{"compound": "vacuum-separated Hf₀.₅Zr₀.₅O₂ (101) slab containing 6 cation planes and constructed from the non-centrosymmetric orthorhombic structure (space group Pca2_1)", "system": "1 O²⁻ per 74 Å² in excess on the positive surface with an equal deficit on the negative surface, 1×2 cell, Hf and Zr occupying alternate planes, polar along c", "method": "one-shot HSE06 on r2SCAN+rVV10 orbitals and geometries", "remark": "not checked against measurements; the bare film is only metastable", "energy change from the bare film (per pair of charges put on the faces, negative if favorable) [eV]": -0.430, "change in ionisation energy from the bare film (from the bulk band edge, mean of both faces) [eV]": -0.23}
{"compound": "OH-terminated α-Al₂O₃(0001) with 15.3 bridging OH nm⁻²", "system": "band of the Si-O stretch of O bonded to two Al and Si (mixed with the bend of OH bonded to two Al; skeletal bend at Si bonded to three C and O; one mode per cell) at the reacting site before the step O-SiMe3* + TiCl4 → O-TiCl3* + SiMe3Cl (earlier: SiMe3(NMe2) binds at O-H and loses NMe2 as HNMe2), in-plane cell area of 1.4 nm²", "method": "rev-vdW-DF2", "mean length of the stretching bonds [Å]": 1.666}
{"compound": "a-HfO₂/a-In₂O₃ interface with a nearby oxygen vacancy", "system": "depth 5.0 Å in a-In₂O₃ from interface 1, site with 4 In bonds, Fermi level at the a-In₂O₃ valence-band maximum, referenced to O₂ molecules", "method": "r2SCAN", "remark": "one site in one model; the defect moves or rebonds away from this site; not converged with the cell's size; a lower structure may be missing; not checked against measurements", "formation energy (charge +2) [eV]": -1.32}
{"compound": "amorphous GaZnO_x (Ga/Zn = 1/5)", "system": "O atom (bonded to 4 Zn; 3.09 Å from the defect) at interstitial H (charge -1; as H on metal; nearest metals Zn at 1.6 Å, Zn at 1.6 Å, Zn at 2.8 Å, Zn at 2.9 Å and Zn at 3.2 Å)", "method": "HSE06 on r2SCAN geometries", "remark": "such values missed their lab check; a learned potential made the glass; usually not the lowest form at this charge; includes a lasting rearrangement of the glass", "quadrupole coupling C_Q of ¹⁷O [MHz]": -1.85}
{"compound": "Aurivillius-phase SrBi2Ta2O9", "space_group": "Cmc21", "system": "Ca on Bi's site", "method": "r2SCAN", "Bader charge of the Ca atom (defect charge +1) [e]": 1.66, "Bader charge of the Ca atom (defect charge -1) [e]": 1.64}
{"compound": "reaction Ru(CH2CHCHCH2)(PhEt)* → Ru(CH2CHCHCH2)* + PhEt* on Ru(0001) precovered with 1.3 PhEt per nm²", "system": "1.59 nm² cell, PhEt: ethylbenzene", "method": "harmonic transition-state theory on RPBE//rev-vdW-DF2", "remark": "an adsorbate's ring lies on the surface, and has nearly left its metal; an earlier saddle may be higher; may be too fast, as any rise to the separated fragments isn't counted; the reactant is unbound in this method, so this means little", "log10 of the forward rate constant in s⁻¹ (200 °C)": 12.2, "log10 of the forward rate constant in s⁻¹ (300 °C)": 12.3, "log10 of the forward rate constant in s⁻¹ (400 °C)": 12.4}
{"compound": "amorphous In-Ga-Zn oxide (In:Ga:Zn = 1:3:6)", "system": "O atom (bonded to 2 Ga and 2 Zn; 3.00 Å from the defect) at interstitial H (charge -1; as H on metal; nearest metals Zn at 1.7 Å, Zn at 1.9 Å, Zn at 2.0 Å, Zn at 3.1 Å and Zn at 3.4 Å)", "method": "r2SCAN", "remark": "not checked against measurements; a learned potential made the glass; usually not the lowest form at this charge; includes a lasting rearrangement of the glass; without the cell's charged background, about 0.2 eV higher per unit of positive charge; with the core hole its sign may differ", "initial-state O 1s binding-energy shift (relative to its element's mean in the defect-free film) [eV]": 0.12, "initial-state O 1s binding-energy shift (relative to the same atom without the defect) [eV]": 0.17}
{"compound": "Al₃Ir", "space_group": "P6₃/mmc", "system": "cleavage fracture on (101̄0) planes, Na₃As-type lattice, cleavage through an atomic plane with its atoms partitioned between the two sides, both faces ending in Al", "method": "r2SCAN", "remark": "not checked against measurements", "relaxed work of separation (both faces together, in the 1×1 cell) [J/m²]": 2.56}
{"compound": "standard-density a-SiO₂ network prepared by the bond-switch technique", "system": "one HCl molecule, at the migration bottleneck of one glass model, centred 2.49 Å from the nearest atom before gas insertion, tightest contact 2.55 Å from guest H to host O", "method": "transition-state theory on r2SCAN+rVV10", "remark": "not checked against measurements; the glass is a bond-switching model; the gas only turns or shifts at the saddle; the top is approximate, as no saddle converged; uncertain by an order of magnitude or more; a real film may be far more permeable", "log10 of the permeability in mol/(m s Pa) (that cell's, dilute gas, 200 °C)": -19.9, "log10 of the permeability in mol/(m s Pa) (that cell's, dilute gas, 400 °C)": -18.4, "log10 of the permeability in mol/(m s Pa) (that cell's, dilute gas, 900 °C)": -16.7}
{"compound": "cobalt disilicide", "space_group": "Fm3̄m", "system": "(111) cleavage through a layer of substitutional Ga on Si sites, fluorite-type, 2.05 Ga/nm² (1 per 4 in-plane primitive cells), charge-neutral cell, cleaved between planes 1.53 Å apart, Si-terminated on both sides, Ga in the bulk before cleavage", "method": "r2SCAN", "Bader charge of Ga [e]": 0.49, "shortest Ga-Co distance [Å]": 2.358, "expansion normal to the sheet [Å]": 0.01}
{"compound": "reaction Ni(CH2CHCH2)(Cp)* → Ni(Cp)* + CH2CHCH2* on Ni-terminated δ-Ni2Si(100) (axes b < a < c) precovered with 5.7 CH3 per nm²", "system": "in-plane cell area 1.05 nm²", "method": "harmonic transition-state theory on rev-vdW-DF2", "remark": "this method missed its lab check on clean surfaces' barriers; the layer rearranges into a higher form than its reference, and a lower one may exist; may be too fast, as any rise to the separated fragments isn't counted", "log10 of the forward rate constant in s⁻¹ (200 °C)": -1.3, "log10 of the forward rate constant in s⁻¹ (300 °C)": 1.1, "log10 of the forward rate constant in s⁻¹ (400 °C)": 2.8, "log10 of the reaction probability per collision from the gas (300 °C, if the layer doesn't block it)": -11.2}
{"compound": "4H-silicon carbide", "system": "(Cᵢ + Sc_Si) complex, at a cubic (k) Si lattice site, total spin moment 0 μB in the +1 charge state and 1 μB in the 0 charge state", "method": "HSE06", "remark": "such values missed their lab check", "emission width at 0 K (electron capture at charge +1) [eV]": 0.39, "emission width at 0 K (hole capture at charge 0) [eV]": 0.45}
{"compound": "bare TiN(100)", "system": "reaction AlMe2Cl → AlMeCl* + Me* (dissociative adsorption), 1.16 nm² cell", "method": "rev-vdW-DF2//r2SCAN+rVV10", "remark": "not checked against measurements; its electronic state is in doubt", "adsorption energy before reaction (negative if bound) [eV]": -2.04, "reaction energy (from the separated reactants to the product) [eV]": -0.25, "reaction energy (from the separated reactants to the product, at the best site found) [eV]": -0.76}
{"compound": "gaseous GeH2(NH3)", "system": "name: amminedihydridogermanium", "method": "binary-encounter-Bethe (BEB) theory on G0W0 levels//ωB97X-D3(BJ)", "remark": "this method missed its lab check", "peak total electron-impact ionization cross section [Å²]": 8.85}
{"compound": "atomic Nb adsorbed on Si-terminated NbSi2(10-12) precovered with 15.6 Si per nm²", "system": "1.53 nm² cell", "method": "RPBE//rev-vdW-DF2", "remark": "the same calculation in rev-vdW-DF2 missed its lab check on clean surfaces; the surface itself rearranges; the layer rearranges into a lower form than its reference; an adsorbed state may be short-lived; the layer has a lower arrangement that the search missed; the layer is metastable", "formation energy (against Nb(s)) [eV]": -1.00, "change in adsorption energy from the clean surface (positive if weaker) [eV]": -1.15}
{"compound": "solid Sm(C4H14NSi2)3(thf)2 (C4H14NSi2 has SMILES C[SiH](C)[N-][SiH](C)C)", "system": "molecular solid, P21/c, 4 f.u. per primitive cell", "method": "r2SCAN-D4//rev-vdW-DF2", "remark": "the same calculation in rev-vdW-DF2 missed its lab check on differences between like compounds", "static sublimation energy (no vibrations) [kJ/mol]": 148.9, "sublimation enthalpy at 298 K (estimated as the static energy minus 2RT) [kJ/mol]": 144.0, "D4 dispersion part of the static sublimation energy [kJ/mol]": 107.4}
{"compound": "CH3CH2OH adsorbed on Ir(111) precovered with 1.9 (EtCp) per nm²", "system": "1.61 nm² cell", "method": "rev-vdW-DF2", "longest C-H bond length within the adsorbate [Å]": 1.11, "C-C bond length within the adsorbate [Å]": 1.52, "C-O bond length within the adsorbate [Å]": 1.43, "O-H bond length within the adsorbate [Å]": 0.99}
{"compound": "normal Si-O bond close to the Si(001)/Si₄O₅N₂ interface", "system": "1.4 Å into the amorphous Si4O5N2 from interface 1, total charge 0, reaction: among the atoms of Si-O + HF, a step that breaks F-H and forms Si-F and O-H", "method": "r2SCAN+rVV10 + transition-state theory with a kT/h prefactor", "remark": "one path at one site in one model; a more direct path may be much lower; not checked against measurements", "log10 of the zero-point-corrected forward rate per second (at 125 °C)": -7.2, "log10 of the zero-point-corrected forward rate per second (at 400 °C)": 1.2, "log10 of the zero-point-corrected reverse rate per second (at 125 °C)": -1.0, "log10 of the zero-point-corrected reverse rate per second (at 400 °C)": 4.9}
{"compound": "β-Si₃N₄(0001) (F: 6.0 nm⁻², NH: 6.0 nm⁻²)", "system": "etch step (*N)SiF3 + H(g) → *N• + SiHF3(g) (H• breaking the last Si-N back bond, from the Si side; once the site has reacted with 2 HF), simulation cell of 1.50 nm²", "method": "r2SCAN+rVV10", "remark": "so low a frequency is only rough", "lower bound on the transition state's imaginary frequency [cm-1]": 61}
{"compound": "intermediate in the aqueous cleavage of the Ge-Ge bond of GeH(GeH3)2-GeH3 (a cluster model of germanium) by HF2⁻ with NH4⁺", "system": "3 further explicit waters, etchant at 1 mol/L, its parts already together, direct path with no adduct; at this point: with the bond broken and a new group on the center", "method": "ωB97M-V/SMD//B3LYP-D4", "Ge-Ge Wiberg bond order (bond to the leaving group)": 0.12, "intrinsic atomic orbital charge on the central Ge [e]": 0.46, "intrinsic atomic orbital charge on the leaving Ge [e]": -0.25, "Ge-F Wiberg bond order (new bond)": 0.37}
{"compound": "amorphous GaZnO_x (Ga/Zn = 1/2)", "system": "O atom (bonded to 2 Ga and 1 Zn; 2.80 Å from the defect) at an O vacancy (charge 0; the missing O was bonded to 3 Ga and 1 Zn; nearest metals Ga at 1.6 Å, Ga at 1.7 Å, Ga at 2.1 Å, Zn at 2.4 Å and Ga at 3.1 Å)", "method": "r2SCAN", "remark": "such values missed their lab check; a learned potential made the glass", "quadrupole coupling C_Q of ¹⁷O [MHz]": 4.92, "field-gradient asymmetry η": 0.40}
{"compound": "zincblende gallium arsenide", "space_group": "F4̄3m", "system": "Na_Ga, charge -1, spin 1/2, about C3v symmetry, nucleus: Ga with 4 As at 2.44 to 2.46 Å, 2.44 Å from the atom with the most spin, mean of 3 alike", "method": "HSE06", "remark": "the isotropic part lacks core polarization", "principal ⁶⁹Ga hyperfine value (smallest in size) [MHz]": -52.7, "principal ⁶⁹Ga hyperfine value (middle in size) [MHz]": -53.5, "principal ⁶⁹Ga hyperfine value (largest in size) [MHz]": -59.5}
{"compound": "near-interfacial oxygen vacancy in the HfSiO₄/Si(001) system", "system": "0.7 Å into the amorphous HfSiO4 from interface 2, the lower (001) face of Si against HfSiO4, at a site bonded to 2 Hf + 1 Si, Fermi level at the VBM of Si, against O2 molecules", "method": "HSE06", "remark": "one site in one model; not checked against measurements", "formation energy (charge +1) [eV]": 5.29, "formation energy (charge 0) [eV]": 5.17}
{"compound": "aqueous-phase [Sn(C₆H₅O₇)(OH)₂(H₂O)]−", "system": "octahedral, singlet, ligand bound by 1 alcohol O and 2 carboxyl O, protonated at carboxyl O; ligand, in any protonation state: citrate", "method": "ωB97M-V/SMD//B3LYP-D4 with 12 explicit outer waters", "total intrinsic atomic orbital charge on the outer waters [e]": -0.24}
{"compound": "SiCl₄* → SiCl₃* + Cl* step on Si-terminated t-WSi₂(112) at a CO precoverage of 9.6 nm⁻²", "system": "in-plane cell area 1.24 nm²", "method": "rev-vdW-DF2", "remark": "this method missed its lab check on clean surfaces' barriers; the layer has a lower arrangement that the search missed; the barrier may be too high, as the path starts above the reactants' lowest state; the surface itself rearranges; counts from the reactant's rearranged layer; the top may be too high, as its layer is in a higher form than the reactant's; the search may have missed a lower arrangement of the layer; may include a further rebuilding of the surface; the layer is metastable; the barrier may be too low, as DFT didn't follow the whole path", "energy of the transition state relative to the gas-phase reactant [eV]": 1.29}
{"compound": "amorphous InGaZnO₄ with a surface OH density of 6.9 nm⁻²", "system": "band of the W-F stretch of F bonded to W (the highest in wavenumber of 3 such; one mode per cell) at the reacting site before the step O-WF5* + H2O → O-WF4(OH)* + HF (earlier: WF6 binds at O-H and loses F as HF), in-plane cell area of 1.2 nm²", "method": "rev-vdW-DF2", "remark": "one small patch, and a learned potential made the glass", "mean length of the stretching bonds [Å]": 1.877}
{"compound": "silicon", "space_group": "Fd3̄m", "system": "Si-site N at a perfect (undissociated) screw dislocation, Burgers vector 1/2⟨110⟩, line along ⟨110⟩, core structure: glide set, reconstructed with a double period, one defect per 15.4 Å of line", "method": "HSE06 on r2SCAN geometries", "remark": "not checked against measurements", "most stable charge state (at the core, Fermi level at mid-gap) [e]": 0.00, "most stable charge state (in the bulk, Fermi level at mid-gap) [e]": 0.00, "transition level above the bulk valence band (+1/0, at the core) [eV]": 0.26, "transition level above the bulk valence band (+1/0, in the bulk) [eV]": 0.45, "transition level above the bulk valence band (0/-1, in the bulk) [eV]": 0.94}
{"compound": "OH⁻ attack on a SiF₃-OSiH₃ cluster representing SiO₂ with Si–O bond rupture in aqueous medium", "system": "explicit solvation by 4 further H2O, 1 mol dm⁻³ etchant, by an associative mechanism", "method": "PBE0-D3(BJ)/SMD//B3LYP-D4", "remark": "this method missed its lab check", "Gibbs energy of the reactant complex relative to the separated reactants (25 °C) [kJ/mol]": 37.1, "Gibbs energy of the first intermediate relative to the separated reactants (adduct, 25 °C) [kJ/mol]": -72.9, "Gibbs energy of the second transition state relative to the separated reactants (Si-O forms, 25 °C) [kJ/mol]": -35.0, "Gibbs energy of the second intermediate relative to the separated reactants (adduct, 25 °C) [kJ/mol]": -38.4, "Gibbs energy of the third intermediate relative to the separated reactants (adduct, 25 °C) [kJ/mol]": -8.9, "Gibbs energy of the fourth intermediate relative to the separated reactants (adduct, 25 °C) [kJ/mol]": -21.4}
{"compound": "Al(N(CH₃)₂)3* + NiCl₂* → Al(N(CH₃)₂)3Cl* + NiCl* on the Al-terminated Ni₂Al₃(101̄1) surface", "method": "harmonic transition-state theory on optB88-vdW//rev-vdW-DF2", "remark": "the same calculation in rev-vdW-DF2 missed its lab check on barriers", "log10 of the forward rate constant in s⁻¹ (200 °C, per site at unit coverages)": -1.2, "log10 of the forward rate constant in s⁻¹ (300 °C, per site at unit coverages)": 1.0, "log10 of the forward rate constant in s⁻¹ (400 °C, per site at unit coverages)": 2.6, "log10 of the backward rate constant in s⁻¹ (300 °C, per site at unit coverages)": 5.0}
{"compound": "wurtzite AlN", "space_group": "P63mc", "system": "B on Al's site next to Mg on Al's site, charge +1, spin 1, about Cs symmetry, nucleus: N with 3 Al at 1.89 to 1.92 Å, with the most spin", "method": "r2SCAN on HSE06 geometries", "quadrupole coupling eQVzz/h of ¹⁴N [MHz]": 5.51, "net spin on the atom (in its Voronoi cell) [electrons]": 0.790}
{"compound": "amorphous In-Ga-Zn-O (In:Ga:Zn = 1:3:2)", "system": "Ga atom (bonded to 4 O; 2.08 Å from the defect) at an O vacancy (charge +2; the missing O was bonded to 3 Ga; nearest metals Ga at 1.9 Å, Ga at 2.1 Å, Ga at 2.4 Å, Ga at 3.3 Å and Ga at 3.3 Å)", "method": "r2SCAN", "remark": "not checked against measurements; a learned potential made the glass; includes a lasting rearrangement of the glass; without the cell's charged background, about 0.2 eV higher per unit of positive charge; with the core hole its sign may differ", "initial-state Ga 1s binding-energy shift (relative to its element's mean in the defect-free film) [eV]": -0.11, "initial-state Ga 1s binding-energy shift (relative to the same atom without the defect) [eV]": -0.09}
{"compound": "beta-gallium(III) oxide", "space_group": "C2/m", "system": "(Liᵢ + Zn_Ga) complex, charge +2, spin 1, on the Ga site with 4 O at a mean 1.84 Å, about Cs symmetry, nucleus: Zn with 4 O at 1.80 to 2.08 Å, 1 Ga at 2.50 Å and 1 Li at 2.50 Å, part of the defect, 2.99 Å from the atom with the most spin", "method": "PBEsol on HSE06 geometries", "quadrupole coupling eQVzz/h of ⁶⁷Zn [MHz]": -46.2, "net spin on the atom (in its Voronoi cell) [electrons]": -0.001}